{"compound": "W(110) (clean surface)", "system": "SiH3(NSi2H6) adsorbed on a full inhibitor layer of (dimethylamino)trimethylsilane (bound by SiMe3(NMe2) → SiC5H14N* + ½ H2; 2.0 per nm²), less one molecule per cell,, 1.48 nm² supercell", "method": "r2SCAN+rVV10", "shortest distance from the molecule's Si to the surface's W [angstrom]": 2.51, "vertical distance of the precursor's Si above the undisturbed layer's highest heavy atom [angstrom]": -2.8, "net Bader charge of the adsorbed molecule [e]": -1.84}
{"compound": "methylated amorphous SiO2 with 2.8 Si-CH3/nm² and 1.4 OH/nm² (model of SiOCH)", "system": "SiH2I2 adsorbed on a full inhibitor layer of (dimethylamino)trimethylsilane (bound by SiMe3(NMe2) + H* → SiC3H9* + C2H7N; 0.7 per nm²), 1.45 nm² supercell", "method": "ωB97M-V//r2SCAN+rVV10", "remark": "not checked against measurements; one patch of a glass that a learned potential made; the slab may have a lower form", "molecular adsorption energy (negative if bound) [eV]": -0.64}
{"compound": "non-crystalline Ga-Zn oxide of metal composition Ga:Zn = 5:1", "system": "O atom (neighbours Ga at 1.86 Å (which has 3 O), Ga at 1.87 Å (4 O), Zn at 2.05 Å (4 O); 2.74 Å from the defect) at an O vacancy (charge +1; the missing O was bonded to 3 Ga; nearest metals Ga at 1.5 Å, Ga at 1.9 Å, Ga at 2.2 Å, Ga at 3.2 Å and Ga at 3.6 Å)", "method": "DFT-r2SCAN", "remark": "not checked against measurements; a learned potential made the glass; this form is never the stable one in HSE06", "¹⁷O isotropic hfcc [MHz]": -66.0, "principal ¹⁷O hyperfine coupling constant of smallest magnitude [MHz]": -49.0, "¹⁷O hyperfine principal value (intermediate in magnitude) [MHz]": -50.0, "¹⁷O hyperfine coupling A_zz (largest-magnitude principal value) [MHz]": -99.0}
{"compound": "clean Si(001)-(2×1) surface with a nearby Sb atom in the nearest equivalent top site without a bond to the reaction site", "system": "reaction Si2H6(g) → Si2H5* + H* (dissociative adsorption) at the two atoms of one dimer (bare Si and bare Si), 2.36 nm² surface cell", "method": "transition-state theory on r2SCAN+rVV10", "remark": "this method missed its lab check on barriers", "log10(k/s⁻¹) from the adsorbed state at 800 °C": 10.8, "log10(k/s⁻¹) from the adsorbed state at 1000 °C": 10.9}
{"compound": "amorphous phase of In-Ga-Zn-O with 3:1:1 cation stoichiometry", "system": "Ga atom (bonded to 4 O; 3.14 Å from the defect) at interstitial H (charge -1; as H on metal; nearest metals In at 1.8 Å, Ga at 1.8 Å, In at 3.1 Å, Ga at 3.1 Å and In at 3.4 Å)", "method": "DFT-r2SCAN", "remark": "not checked against measurements; a learned potential made the glass; usually not the lowest form at this charge; without the cell's charged background, about 0.2 eV higher per unit of positive charge; with the core hole its sign may differ", "Ga 1s XPS binding energy shift (initial-state approximation) referenced to the mean of all Ga sites in the defect-free film [eV]": -0.60, "defect-induced initial-state shift in the Ga 1s binding energy of the same atom [eV]": -0.41}
{"compound": "Ru", "space_group": "P6_3/mmc", "system": "triangular 10-atom Ru island on the (0001) surface, unreconstructed, monolayer-high, unfaulted stacking, 6×6 supercell, B-type step edges (triangular microfacets)", "method": "DFT-PBEsol", "work function [eV]": 4.67}
{"compound": "a free-standing (100) film of 6 cation layers cut from monoclinic (P21/c) ZrO2", "system": "with 1 NH3 taken up on each face per 28 Å² cell", "method": "r2SCAN+rVV10", "remark": "not checked against measurements", "tensile surface stress along the 5.23 Å in-plane lattice vector (compression negative) [N/m]": 0.84, "surface stress perpendicular to the 5.23 Å cell edge (tensile positive) [N/m]": -1.37, "absolute shear surface stress along the 5.23 Å lattice vector [N/m]": 0.19}
{"compound": "AlMe3 adsorbed on hydroxylated wurtzite ZnO(0001), with 5.6 bridging OH per nm²", "system": "coverage 0.92 per nm², reacted: split into AlC2H6 (on O) and CH3 (on Zn), 1 Al-C bond opened", "method": "HSE06-D3//r2SCAN+rVV10", "remark": "not checked against measurements; the slab has an unscreened polarization field; counts from the monomer, though the vapour can be largely dimers; other products may be lower", "reaction energy for chemisorption from the gas, with reaction at the surface (negative = exothermic) [eV]": -3.47}
{"compound": "free-standing HfO2 slab (parent phase: polar orthorhombic Pca21, orientation: (001), cation layers: 2)", "system": "polar axis along c, clean surfaces, labeled by the as-cut polarization", "method": "HSE06 on r2SCAN+rVV10 geometries", "remark": "not checked against measurements; the film left that phase as it relaxed, and what it became depends on the search", "surface excess energy per unit area relative to the parent crystal, averaged over both sides [J/m²]": 1.249, "ΔE_tot w.r.t. the bulk P21/c phase [meV per cation]": 1093.7, "vacuum level on the side the polarization points toward minus that on the opposite side [eV]": 0.00}
{"compound": "am-In2O3", "system": "O atom (neighbours In at 2.06 Å (which has 5 O), In at 2.26 Å (6 O), In at 2.33 Å (6 O), In at 2.37 Å (6 O)), defect-free, melt-quenched sample 3, broadened by 1 eV, energy scale aligned to the experimental peak of ZnO", "method": "r2SCAN with half a core hole", "remark": "such values missed their lab check; a learned potential made the glass", "oxygen K-edge XAS onset (0.25 Mb cross-section threshold) [eV]": 531.24, "spectral centroid E_c of the oxygen K-edge absorption in the range 528 to 548 eV [eV]": 538.12, "location of the 1st of 3 maxima in the O K-edge absorption cross-section [eV]": 533.3, "absorption peak position E_peak at the O K edge (peak 2 of 3) [eV]": 537.5, "position of the 3rd of 3 oxygen K-edge X-ray absorption peaks [eV]": 544.8}
{"compound": "5-coordinate surface site on α-AlF3(01-12)", "system": "ligand transfer F* + SiCl2(CH3)2 → Cl* + SiFCl(CH3)2, which hands Cl to a top Al atom (originally bonded to 5 F), 1.92 nm² surface cell", "method": "rev-vdW-DF2//r2SCAN+rVV10", "remark": "r2SCAN+rVV10 missed its lab check on barriers; the ligand ends on another atom", "highest overall barrier between any state and a later state, with the desorption step counted [eV]": 0.79}
{"compound": "partially F-substituted Si(110):H (one H per top Si atom, 9.6 H nm⁻² exchanged for F)", "system": "removal of one surface atom as SiF(g), 1.25 nm² surface cell", "method": "r2SCAN+rVV10", "remark": "not checked against measurements; an upper bound", "lowest-energy removal cost among the sites examined, any ligands taken off the surface [eV]": 5.37}
{"compound": "splitting of surface-bound SiClN(C(CH3)(NCH3))(CH3) into surface-bound SiN(C(CH3)(NCH3))(CH3) and one chlorine adatom on the CsCl-type RuSi(110) face terminated by both ruthenium and silicon", "method": "harmonic transition-state theory on RPBE//rev-vdW-DF2", "remark": "the surface itself rearranges", "log10(k_1/s⁻¹), forward step, T = 200 °C": 2.2, "log10(k_1/s⁻¹), forward step, T = 300 °C": 4.0, "log10(k_1/s⁻¹), forward step, T = 400 °C": 5.4}
{"compound": "free-standing Hf0.5Zr0.5O2 slab (parent phase: polar orthorhombic Pca21, orientation: (011), cation layers: 8)", "system": "polar axis: c, ordering: alternate Hf/Zr planes, positive-face adsorbate: Cl⁻, negative-face adsorbate: H⁺, coverage: 1 of each per 37 Å² cell", "method": "r2SCAN+rVV10", "remark": "not checked against measurements", "expansion (+) or contraction (−) of the 1–2 cation layer spacing relative to bulk (numbering starts at the face the polarization points toward) [%]": -21.3, "expansion (+) or contraction (−) of the 2–3 cation layer spacing relative to bulk (numbering starts at the face the polarization points toward) [%]": 9.8, "expansion (+) or contraction (−) of the 3–4 cation layer spacing relative to bulk (numbering starts at the face the polarization points toward) [%]": -3.0, "expansion (+) or contraction (−) of the 4–5 cation layer spacing relative to bulk (numbering starts at the face the polarization points toward) [%]": 2.5, "expansion (+) or contraction (−) of the 5–6 cation layer spacing relative to bulk (numbering starts at the face the polarization points toward) [%]": -2.3, "expansion (+) or contraction (−) of the 6–7 cation layer spacing relative to bulk (numbering starts at the face the polarization points toward) [%]": 4.5}
{"compound": "GaN, layered hexagonal, buckling suppressed by constraint, Y dopant on 16.7% of cation sites", "system": "epitaxial constraint: wurtzite-phase (0001), biaxial strain +2%, single quasirandom configuration, Ga40Y8N48", "method": "HSE06 on r2SCAN+rVV10 geometries", "remark": "not checked against measurements", "top of the valence band relative to that in the wurtzite film after aligning at the anion sites [eV]": 0.45, "energy of the lowest unoccupied state measured from the wurtzite film's, with the anions as the common reference [eV]": 0.16}
{"compound": "clean Si(001)-2×1", "system": "reaction SiH2(g) → SiH2* (addition to dangling bonds; the Si atom bridges the two sites) at neighbouring atoms of two dimers in one row (bare Ge and bare Ge), 2.36 nm² cell", "method": "r2SCAN+rVV10", "remark": "a state with two lone dangling bonds may have a lower, spin-polarized form", "d(Si–Ge) in the product (shorter of the two new bonds) [angstrom]": 2.44, "d(Si–Ge) in the product (longer of the two new bonds) [angstrom]": 2.45}